At the r2SCAN meta-GGA level, Zn2AuLa2 (space group C2/m) shows a reflectance (450 nm) of 53 %, a reflectance (550 nm) of 60 %, a reflectance (633 nm) of 63 % and a reflectance (650 nm) of 64 %.

At the r2SCAN meta-GGA level, AgPtLaCa (space group Amm2) shows a reflectance (450 nm) of 43 %, a reflectance (550 nm) of 43 %, a reflectance (633 nm) of 47 % and a reflectance (650 nm) of 48 %.

At the r2SCAN meta-GGA level, Ga3La2Ge (space group P-6m2) shows a reflectance (450 nm) of 48 %, a reflectance (550 nm) of 48 %, a reflectance (633 nm) of 52 % and a reflectance (650 nm) of 52 %.

At the r2SCAN meta-GGA level, Li2Pd5Sn (space group I4/mmm) shows a reflectance (450 nm) of 53 %, a reflectance (550 nm) of 55 %, a reflectance (633 nm) of 55 % and a reflectance (650 nm) of 56 %.

According to r2SCAN meta-GGA, MnMgP (space group P4/nmm) has a reflectance (450 nm) of 37 %, a reflectance (550 nm) of 42 %, a reflectance (633 nm) of 42 % and a reflectance (650 nm) of 42 %.

According to r2SCAN meta-GGA, Ce2Li2Ge3 (space group Cmcm) has a reflectance (450 nm) of 45 %, a reflectance (550 nm) of 47 %, a reflectance (633 nm) of 46 % and a reflectance (650 nm) of 46 %.

According to r2SCAN meta-GGA, AuLaAsF (space group P4/nmm) has a reflectance (450 nm) of 54 %, a reflectance (550 nm) of 46 %, a reflectance (633 nm) of 46 % and a reflectance (650 nm) of 45 %.

At the r²SCAN+rVV10 level, MgY2P (space group R-3m) shows a reflectance (450 nm) of 47 %, a reflectance (550 nm) of 42 %, a reflectance (633 nm) of 32 % and a reflectance (650 nm) of 31 %.

According to r2SCAN meta-GGA, Mo4W2V5 (space group C2/m) has a reflectance (450 nm) of 56 %, a reflectance (550 nm) of 58 %, a reflectance (633 nm) of 60 % and a reflectance (650 nm) of 60 %.

At the r2SCAN meta-GGA level, InCu2Sr2 (space group Cmmm) shows a reflectance (450 nm) of 42 %, a reflectance (550 nm) of 50 %, a reflectance (633 nm) of 63 % and a reflectance (650 nm) of 65 %.

At the r2SCAN meta-GGA level, GaAgMg6Ba2 (space group R-3m) shows a reflectance (450 nm) of 64 %, a reflectance (550 nm) of 66 %, a reflectance (633 nm) of 63 % and a reflectance (650 nm) of 63 %.

According to r2SCAN meta-GGA, InCu2Ca2 (space group C2/c) has a reflectance (450 nm) of 61 %, a reflectance (550 nm) of 66 %, a reflectance (633 nm) of 68 % and a reflectance (650 nm) of 69 %.

According to r2SCAN meta-GGA, ordered Ta0.5Nb2.5C2 (space group C2/m) has a reflectance (450 nm) of 47 %, a reflectance (550 nm) of 51 %, a reflectance (633 nm) of 52 % and a reflectance (650 nm) of 53 %.

According to r²SCAN+rVV10, PtCo2Se6 (space group C2/m) has a reflectance (450 nm) of 44 %, a reflectance (550 nm) of 45 %, a reflectance (633 nm) of 43 % and a reflectance (650 nm) of 43 %.

According to r²SCAN+rVV10, Ga2AuCuTe4 (space group I-42m) has a reflectance (450 nm) of 35 %, a reflectance (550 nm) of 32 %, a reflectance (633 nm) of 31 % and a reflectance (650 nm) of 31 %.

At the r2SCAN meta-GGA level, YIrIn4Ga (space group P4/mmm) shows a reflectance (450 nm) of 57 %, a reflectance (550 nm) of 59 %, a reflectance (633 nm) of 59 % and a reflectance (650 nm) of 59 %.